First-principles data

r2SCAN run on Ni₆Si₆Y (space group #117) finished: average Bader charge of Y = 1.78 e, average Bader charge of Ni = -0.55 e, average Bader charge of Si = 0.26 e
r2SCAN run on Ge₃La₁₀Te₃ (space group #189) finished: cell volume per atom = 31.4 Å^3/atom